First-principles data

Na2Zn2Al7P9 (R3m) by HSE06 => calculated band gap 1.92 eV
Ge2 Sb1 Te4 (R-3m, rhombohedral) by r2SCAN+rVV10 => heat of formation -0.06 eV per atom
K₂LiV₅O₁₄·5H₂O (P-1, triclinic) by r²SCAN => calculated band gap 2.61 eV
Ga2 Li1 Mg4 Na1 Te8 (P-42m, tetragonal) by HSE06 => calculated band gap 2.70 eV
Li3LaN2 (Ia-3) by PBE0 => calculated band gap 3.32 eV
W9Al (P4/m) by r²SCAN => calculated band gap 0.00 eV
Co4 Pt1 (I4/m, tetragonal) by r²SCAN => total magnetic moment per atom 1.61 μ_B/atom
SrMn3(P2O7)2 (P21/c) by r2SCAN+U => modulus of rigidity 44 GPa, E-modulus 112 GPa